r2SCAN+rVV10 with HSE06 band edges predicts that La vacancy in LaPdBi (F-43m) (in the growth that favours it most) has a formation energy with Fermi level at valence band top (charge 0) of 2.72 eV, a formation energy with Fermi level at valence band top (charge -1) of 2.73 eV, a formation energy with Fermi level at valence band top (charge -2) of 2.77 eV and a formation energy with Fermi level at valence band top (charge -3) of 2.85 eV. r2SCAN with HSE06 band edges predicts that antisite Ti on the Sb sublattice (Ti(Sb)) in O6SbScTi (#163) (remark: further charges may be stable) has a unpaired electrons (charge 0) of 1 and a unpaired electrons (charge -1) of 0.00. DFT-r2SCAN predicts that the (010) facet of Mg2Nb2O7 (#12) (top layer MgO2, then Nb2O3, from the bulk band edges) has an ionization energy of 7.41 eV. DFT-r2SCAN gives an excess electron self-trapped as a small polaron in Ga4O8Ti (#12) a trapping energy of 0.54 eV, a level below conduction band of 1.39 eV and a distortion energy of 0.85 eV. DFT-r2SCAN predicts that the (100) facet of BaCu2O2 (#141) (top layer a half-occupied layer of Cu, then BaCuO2, from the bulk band edges) has an electron affinity of 1.87 eV. DFT-r2SCAN predicts that a statistically disordered mixed crystal of Zr0.875Ti0.125O2 (#14) has an energy of formation of -3.67 eV/atom. DFT-r2SCAN gives the (130) facet of CoFe5 (#65) (top layer a half-occupied layer of Fe2Co, then 3 Fe) a surface energy of 2.71 J/m2. DFT-r2SCAN predicts that fluorite-type GdH2 has a nearest neighbours (Gd–H) of 2.29 Å.